First-principles data

According to r2SCAN + Boltzmann transport with a constant mean free path, As₇Lu₂Ni₁₂ in No. 174 (relaxed using the r2SCAN functional) (remark: this method missed its lab check; so anisotropic that a polycrystal's value can lie far from the mean) has an apparent carrier density 1/(e·abs(⟨RH⟩)) at 295 K of 0.709 ×10²² cm⁻³ and a ratio of Hall mobility to mean free path (in nm) at 295 K of 3.23 cm²/(V s). According to B3LYP-D4/C-PCM, H₃O⁺-mediated hydrolytic rupture of the Ge–N bond of the oxidized germanium nitride surface model Ge(OH)₃-NH₂ in aqueous acid (explicit solvation by 3 further H2O, 1 mol dm⁻³ etchant, by an associative mechanism) (remark: this method missed its lab check) has a Gibbs free energy at 25 °C of the upper point relative to the lower point (points taken from the ωB97M-V barrier) of 41.5 kJ/mol. According to HISS, substitutional Cu on the Hf site in monoclinic HfO₂ (spin magnetic moments of 2 and 1 μB in charge states -1 and -2, respectively, metastable in charge state -1) (remark: the host also self-traps holes; from an extrapolated curve; such barriers missed their lab check, and real ones can be far lower) has a classical hole-capture energy barrier from the crossing of the configuration-coordinate curves, initial charge -2 of 0.04 eV. At the ωB97M-V//ωB97X-D3(BJ) level, the gas-phase dissociation Si(SiMe3)F3⁻ → Si(SiMe3)F2 + F⁻ (remark: not checked against measurements; the ion is at best metastable; a dipole-bound anion wouldn't show in this basis) shows a ΔE of dissociation at 0 K of 3.02 eV. According to harmonic transition-state theory on optB88-vdW//rev-vdW-DF2, the elementary step CH₃C(O)CHCHCHC* + O* → CH₂C(O)CHCHCHC* + OH* on Rh(211) (remark: the same calculation in rev-vdW-DF2 missed its lab check on barriers; the barrier may be too low, as DFT didn't follow the whole path) has a log10 k_fwd (s⁻¹ per site, unit coverages) at 200 °C of -0.5, a log10 k_fwd (s⁻¹ per site, unit coverages) at 300 °C of 1.8, a log10 k_fwd (s⁻¹ per site, unit coverages) at 400 °C of 3.3 and a log₁₀(k_−1/s⁻¹), reverse step, per site with θ = 1 for each reacting adsorbate, T = 300 °C of 2.1. At the r2SCAN+rVV10 level, the reaction AlHMe2 → AlMe2* + H* (dissociative adsorption) on clean Ir(111) (surface cell area 1.02 nm²) (remark: the saddle covers only a later part of the step; the saddle may be that of another motion) shows a zero-point contribution to the forward activation energy, from the start of the path of -0.01 eV and a difference in zero-point energy between the transition state and the separated reactants of 0.08 eV. According to PBE0-D3(BJ)//ωB97X-D3(BJ), the process RhHCl₂(g) + e⁻ → RhHCl(g) + Cl⁺(g) + 2e⁻ (remark: not checked against measurements; a ground state's spin is unsure) has a thermochemical onset at 0 K of 16.01 eV. At the r2SCAN+rVV10//rev-vdW-DF2 level, SiH₃OC(CH₃)(CHC(CH₃)(O))(ads) → SiH₂OC(CH₃)(CHC(CH₃)(O))(ads) + H(ads) on Pt(111) (remark: not checked against measurements; a lower, chelated state may have been missed) shows a surface reaction energy ΔE, each adsorbate in its own cell of -2.20 eV. At the RPBE//rev-vdW-DF2 level, the reaction Al(C2H5)3* → Al(C2H5)2* + C2H5* on Al-terminated RuAl(100) precovered with 15.8 O per nm² (1.07 nm² cell) (remark: the surface itself rearranges; may include a further rebuilding of the surface) shows a TS energy vs. gas-phase reactant of -0.66 eV. According to LAK on r2SCAN geometries, an O atom (bonded to 2 In and 1 Ga at 1.91 to 2.06 Å) in amorphous InGaZnO4 of low density (5.53 g/cm³) (defect-free, quenched sample 2) (remark: such values missed their lab check; a learned potential made the glass) has a NQCC C_Q for ¹⁷O of 4.90 MHz. At the r2SCAN+rVV10 level, Au_3/GaAs(110) (clean surface) (most stable flat-lying geometry) shows a shortest intracluster Au–Au distance of 2.67 angstrom, a nearest-neighbour distance to surface Ga of 2.52 angstrom, a qB(cluster) of -0.64 e, a net spin magnetization of the cluster by Hirshfeld partitioning of 0.2 μ_B and an energy to detach the cluster from the support with its shape held frozen (positive if bound) of 5.39 eV. According to LC-ωPBE-D3(BJ)/SMD//B3LYP-D4, the hydrolytic scission of the Si–N linkage of Si(NH₂)₃-NHSiH₃, a molecular model of silicon nitride, facilitated by F⁻ in aqueous medium (explicit solvation by 3 further H2O, 1 mol dm⁻³ etchant, by an associative mechanism) (remark: this method missed its lab check; ωB97M-V's Si-N barriers are far below those from measured etch rates) has a Gibbs energy of activation at 25 °C taken as the largest increase from the reactants or any preceding minimum of 82.3 kJ/mol and a common logarithm of the transition-state theory (TST) rate per bond per second in 1 molar etchant at 25 °C of -1.6. At the ωB97M-V//ωB97X-D3(BJ) level, gaseous W(CO)2(PH3)⁺ (doublet, cation of: dicarbonyl(phosphine)tungsten) (remark: a ground state's spin is unsure) shows a quartet–doublet electronic energy gap (EQ − ED) of 0.07 eV. According to PBEsol on HSE06 geometries, an O interstitial next to substitutional N on the C site in 4H-CSi (4H polytype, charge 0, spin 1/2, on the quasi-cubic site of C, about Cs symmetry, nucleus: Si with 1 O at 1.62 Å, 2 C at 1.85 Å and 1 N at 1.95 Å, with the most spin) (remark: this charge is never the stable one) has a spin density integrated over the atom's Voronoi cell of 0.235 electrons. According to r2SCAN+rVV10, the band of the bend of OH bonded to two Al and Hf (the higher in wavenumber of 2 such; 2 modes per cell) at the reacting site before the step O-HfCl3* + H2O → O-HfCl2(OH)* + HCl (earlier: HfCl4 binds at O-H and loses Cl as HCl) on hydroxylated (0001) surface of α-Al₂O₃ at a bridging OH coverage of 15.3 nm⁻² (1.4 nm² supercell) (remark: such values missed their lab check in r2SCAN+rVV10) has a position of the band's lowest-lying mode in the harmonic approximation of 1092 cm^-1 and a harmonic vibrational frequency of the band's highest mode of 1104 cm^-1. At the rev-vdW-DF2 level, the elementary step RuO₂* → RuO* + O* on C-covered Ru(0001) with 3.9 preadsorbed C atoms per nm² (1.02 nm² surface supercell) (remark: this method missed its lab check on clean surfaces' barriers; the search may have missed a lower arrangement of the layer) shows an activation energy from the adsorbed reactant of 0.36 eV. According to PBEsol, the Σ11 (113) symmetric tilt grain boundary about the [11̄0] axis in fluorite CoSi₂, with S substituting for Si (with 1.07 solute atoms per square nanometre) (remark: not checked against measurements) has a segregation energy at the most favorable site relative to the corresponding bulk CoSi₂ site, negative if segregating of -0.38 eV. At the ωB97M-V//ωB97X-D3(BJ) level, the gas-phase dissociation Y(SH)⁻ → Y + SH⁻ (remark: not checked against measurements; an atom's spin-orbit lowering may be too small) shows a ΔE of dissociation at 0 K of 2.06 eV. At the r2SCAN-D4//ωB97X-D3(BJ) level, gaseous BHEt (name: ethylhydridoboron) shows an adiabatic ionization potential of 6.99 eV. According to scalar-relativistic ωB97M-V, an isolated pair of neutral Cl and Br atoms (lowest electronic state found, head-on collision, by centre-of-mass energy) (remark: not checked against measurements) has a distance of closest approach at 1 eV of 1.711 angstrom, a distance of closest approach at 3 eV of 1.638 angstrom, a distance of closest approach at 10 eV of 1.486 angstrom, a distance of closest approach at 30 eV of 1.288 angstrom, a distance of closest approach at 100 eV of 1.028 angstrom and a distance of closest approach at 300 eV of 0.763 angstrom. At the scalar-relativistic CCSD(T) level, the isolated neutral Sb–Hf diatomic system (lowest potential curve found, separated-atom asymptote set to zero) (remark: not checked against measurements; lacks spin-orbit coupling, which matters here) shows an interaction energy ΔE_int at 1.1 Å of 184.7 eV, an interaction energy ΔE_int at 1.2 Å of 122.1 eV, an interaction energy ΔE_int at 1.3 Å of 81.15 eV, an interaction energy ΔE_int at 1.4 Å of 54.03 eV, an interaction energy ΔE_int at 1.5 Å of 35.86 eV and an interaction energy ΔE_int at 1.6 Å of 23.78 eV. At the ωB97X-D3(BJ) level, the reactant complex of the gas-phase abstraction Rh(acac)(cod) + H → Rh(CH3C(O)CHC(CH2)O)(cod) + H2 (doublet; acac: acetylacetonate, cod: 1,5-cyclooctadiene) shows a ΔS with respect to the free reactants at 298 K and 1 bar of -84.7 J/(mol K), a Rh–H distance for the extra bond between the two reactants of 1.54 angstrom, a Mayer bond order of the additional Rh–H bond between the two reactants of 0.93, a total Hirshfeld charge of the reactant 1 fragment of 0.10 e and a total spin population on the atoms of the first reactant of 0.99. At the r2SCAN level, C on Ta's site in ferroelectric LiTaO3 in R3c shows a Q_Bader(C), q = +3 of 2.33 e and a Q_Bader(C), q = -1 of 2.32 e. At the ωB97M(2)//PBE0-D3(BJ) level, the gas-phase reaction SiMe3(tBu) → SiHMe3 + Me2C=CH2 (remark: not checked against measurements) shows an enthalpy of activation, ΔH‡, at T = 298 K for one step of 384.1 kJ/mol.